Computed values

## CrRu2Sn [R-3m], Fe incorporated on the Cr sublattice, 1 in every 8 substituted
optB88-vdW results
spin polarisation in the vicinity of the Fermi level: 1.63 %
cell spin magnetic moment: 2.281 μB
largest atomic spin magnetic moment: 3.153 μB

## Pd6TaV [P4/mmm], Ti incorporated on the vanadium sublattice, 1 in every 4 substituted
PBEsol results
remark: doubtful: the average over energy may be far from the value at the Fermi level itself, and can even change the other way
spin polarisation in the vicinity of the Fermi level: 66.90 %

## Fe3Pt4Ni2 [C2/m], (100) surface, 7.8 Å film
r2SCAN+rVV10 results
remark: doubtful
spin polarisation in the vicinity of the Fermi level: -47.24 %

## Fe3Co2Pd [P4/mmm], (110) surface, 5.8 Å film
HSE06 results
remark: doubtful
spin polarisation in the vicinity of the Fermi level: 3.94 %

## Fe2PtPdNi2 [P4/mmm], (110) surface, 3.7 Å film
HSE06 results
remark: doubtful
spin polarisation in the vicinity of the Fermi level: -26.61 %

## Mn2ZnGa [Fm-3m], (110) surface, 4.1 Å film
HSE06 results
remark: doubtful
spin polarisation in the vicinity of the Fermi level: -30.63 %

## NdP5 [P2_1/m]
r2SCAN results
spin polarisation in the vicinity of the Fermi level: 61.46 %
largest atomic spin magnetic moment: 2.763 μB

## MnPdSi2Y(100) [I-4m2], film thickness 4.0 Å
optB88-vdW results
remark: doubtful
spin polarisation in the vicinity of the Fermi level: -18.36 %

## AlCo2NiPt2(110) [P4mm], film thickness 3.8 Å
HSE03 results
remark: doubtful
spin polarisation in the vicinity of the Fermi level: -12.21 %

## Cs2KVCl6 [Fm-3m], Hf substituting for V, 1 in 4
PBEsol results
spin polarisation in the vicinity of the Fermi level: 100 %
cell spin magnetic moment: 7 μB
largest atomic spin magnetic moment: 2.103 μB

## CoFe, (110) film, about 8 Å thick, with Mn for the outermost Fe
PBEsol results
spin polarisation in the vicinity of the Fermi level: -11.81 %
largest atomic spin magnetic moment: 3.235 μB

## Pd2Pt5Zn [Pbam], Mn incorporated on the Pt sublattice (site 3 of 3), x_Mn = 10%
HSE06 results
spin polarisation in the vicinity of the Fermi level: -18.57 %
cell spin magnetic moment: 7.343 μB
largest atomic spin magnetic moment: 4.377 μB

## Al12Cr, (001)-oriented slab, thickness ~8 Å, Zn replacing the outermost Al atoms
r2SCAN results
remark: doubtful
spin polarisation in the vicinity of the Fermi level: 6.55 %

## CrIrTi2 [P4/mmm], neutral antisite Ir on the Ti sublattice, 32-atom supercell
r2SCAN results
spin polarisation in the vicinity of the Fermi level: -49.44 %
largest atomic spin magnetic moment: 1.635 μB

## AuNi2Zn, (100)-oriented slab, around 8 Å in thickness, indices relative to the ordered structure's axes, outermost Au exchanged for Ag
r2SCAN results
remark: doubtful: the cells may differ in a second way, such as a distortion that only some of them made, so their differences needn't come from the stated change
spin polarisation in the vicinity of the Fermi level: -54.99 %
largest atomic spin magnetic moment: 0.584 μB

## Co2NbTe3 [P2_1/m], isolated sheet, 2-layer stack
rVV10 results
remark: doubtful: differences from other cells or methods may come from unequal k-meshes, smearings or other settings
spin polarisation in the vicinity of the Fermi level: -41.56 %

## AlGa3Mn16Ti4 [P-43m]
r2SCAN results
remark: doubtful
spin polarisation in the vicinity of the Fermi level: 32.27 %
largest atomic spin magnetic moment: 1.257 μB

## TiGaF6 [R-3], neutral Cu interstitial, 32-atom cell
r2SCAN results
spin polarisation in the vicinity of the Fermi level: 99.35 %
cell spin magnetic moment: 3 μB
largest atomic spin magnetic moment: 0.745 μB

## Co4Ga3Zn(11-20) [R-3m], film thickness 6.0 Å
PBEsol results
remark: doubtful
spin polarisation in the vicinity of the Fermi level: -47.97 %

## CrRu5Si4 [P4/mmm], neutral missing Cr atom, 40-atom supercell
r2SCAN results
remark: not the ground state
spin polarisation in the vicinity of the Fermi level: 33.85 %
cell spin magnetic moment: 5.58 μB
largest atomic spin magnetic moment: 2.402 μB

## Co2Se3, (0001) film, about 10 Å thick, with Fe for the outermost Co
OFR2 results
spin polarisation in the vicinity of the Fermi level: 0.10 %

## τ-manganese aluminum, Fe incorporated on the Mn sublattice, 1 in every 16 substituted
BEEF-vdW results
remark: doubtful: the result may owe much to the strain of another method's geometry
spin polarisation in the vicinity of the Fermi level: -37.01 %
cell spin magnetic moment: 38.6 μB
largest atomic spin magnetic moment: 2.544 μB

## Ga3V(100) [I4/mmm], film thickness 5.5 Å
PBEsol results
remark: doubtful
spin polarisation in the vicinity of the Fermi level: -20.88 %

## HfMo2O18TiW2 [I4mm]
PBEsol results
spin polarisation in the vicinity of the Fermi level: -39.33 %
largest atomic spin magnetic moment: 0.509 μB